Calculated properties

At the HSE06 ΔSCF on r2SCAN+rVV10 geometries level, a surface Ge atom (bonded to 3 Ge, and to Mo of the adsorbate; 0.5 Å below the adsorbate-free surface's top heavy atom) beside the adsorbed product of the step MoO2Cl2 → MoO2Cl* + Cl* on Ge(100)-p(2×2) (clean, buckled dimers) (coverage 0.78 × 10¹⁴ cm⁻²) (remark: its lab check passed, but had no case like this; a 3p hole stands in for the 3d one; the product may have lower forms) shows a BE(Ge 3d5/2) relative to E_vac of the surface prior to adsorption (single-line experimental calibration) of 33.94 eV and a Ge 3d5/2 CLS relative to the substrate component of 0.12 eV.